Computed values

At the r2SCAN level, B2 YbZn shows a highest phonon energy of 17 meV.

At the r2SCAN level, Al₄SiO₈ in C2/m, no. 12 (at T = 300 K) shows a cubic forces at classical thermal displacements percent of harmonic of 11, a four phonon percent of heat carrying phonons scattering of 3 and a tunnelling percent of conductivity of 2.

According to r2SCAN, BaIr2In9 in P6/mmm has a rms displacement along one axis at 0 K (Ba) of 0.053 Å, a rms displacement along one axis at 0 K (Ir) of 0.031 Å and a rms displacement along one axis at 0 K (In) of 0.042 Å.

According to r2SCAN+SOC, holes in CuInTe2 in I-42d (remark: The undoped crystal's own electrons and holes change the coefficient by 10 μV/K or more up to 10¹⁸ per cm³ at 600 K and up to 10¹⁹ at 900 K, and the second set's often at heavier doping and lower temperature too. Those values, of which some even have their sign reversed, hang on the gap, and on giving electrons and holes the same relaxation time. r2SCAN usually makes a gap too narrow. HSE06 gives these bands a gap of 0.80 eV) has a Seebeck coefficient at 900 K (doping 1e+18 per cm³) of -91 μV/K, a Seebeck coefficient at 900 K (doping 1e+19 per cm³) of 263 μV/K, a Seebeck coefficient at 900 K (doping 1e+20 per cm³) of 223 μV/K and a Seebeck coefficient at 900 K (doping 1e+21 per cm³) of 98 μV/K.

According to r2SCAN+U, CaMnTi2O6 in P42mc (at 600 K) has a median free path (heat carriers) of 8.2 nm, a median speed (heat carriers) of 4.1 km/s and a median lifetime (heat carriers) of 2.2 ps.

At the HSE06+SOC level, electrons in h-MgO shows a Seebeck coefficient at 600 K (doping 1e+18 per cm³) of -458 μV/K, a Seebeck coefficient at 600 K (doping 1e+19 per cm³) of -263 μV/K and a Seebeck coefficient at 600 K (doping 1e+20 per cm³) of -99 μV/K.

At the r2SCAN level, MgAs₂O₆ in P6₃/mcm, no. 193 (at T = 300 K) shows a median free path (heat carriers) of 35 nm, a median speed (heat carriers) of 4.7 km/s and a median lifetime (heat carriers) of 6.5 ps.

At the r2SCAN+rVV10 level, Ba₂SrCaS₄ in P2/m, no. 10 (at T = 300 K) shows a median free path (heat carriers) of 72 nm, a median speed (heat carriers) of 2.4 km/s and a median lifetime (heat carriers) of 25 ps.

According to r2SCAN+U and HSE06, GdCrO₄ in I4₁22, no. 98 has a static permittivity of 13.7.

According to r2SCAN, cubic SrF₂ has an electron Frohlich coupling of 3.82, an electron polaron binding of 194 meV, an electron polaron mass of 1.3 m_e, a hole Frohlich coupling of 9.52 and a mean longitudinal polar phonon of 48 meV.

At the r2SCAN+U level, rutile NiF₂ in P4₂/mnm, no. 136 (at T = 600 K) shows a lattice thermal conductivity within one 100 nm grain (a) of 5.3 W/(m K), a lattice thermal conductivity within one 100 nm grain (b) of 5.3 W/(m K) and a lattice thermal conductivity within one 100 nm grain (c) of 9.2 W/(m K).

According to r2SCAN, PdRhO₂ delafossite has a highest mode slope of 4.3 cm-1/GPa, a highest mode Gruneisen parameter of 1.20, a least Gruneisen parameter of modes from 50 cm-1 of 0.3 and a bulk modulus of 187 GPa.

At the r2SCAN level, Ca2ZrSnO6 in R3 shows a refractive indices for light polarised (across c) of 1.999 and a refractive indices for light polarised (along c) of 1.971.

According to r2SCAN, DyAl₃(BO₃)₄ in R32, no. 155 has a rms displacement at 298 K (Dy, c) of 0.070 Å, a rms displacement at 298 K (Dy, perpendicular to c) of 0.072 Å, a rms displacement at 298 K (Al, c) of 0.061 Å, a rms displacement at 298 K (Al, perpendicular to c) of 0.057 Å, a rms displacement at 298 K (B, c) of 0.070 Å and a rms displacement at 298 K (B, perpendicular to c) of 0.059 Å.

At the r2SCAN level, Ca2Zn2As3 in C2/m shows a rms displacement along one axis at 298 K (Ca) of 0.102 Å, a rms displacement along one axis at 298 K (Zn) of 0.106 Å and a rms displacement along one axis at 298 K (As) of 0.091 Å.

According to HSE06+SOC, electrons in InVO₄-V has a Seebeck coefficient at 600 K (doping 1e+18 per cm³) of -733 μV/K, a Seebeck coefficient at 600 K (doping 1e+19 per cm³) of -535 μV/K, a Seebeck coefficient at 600 K (doping 1e+20 per cm³) of -338 μV/K and a Seebeck coefficient at 600 K (doping 1e+21 per cm³) of -152 μV/K.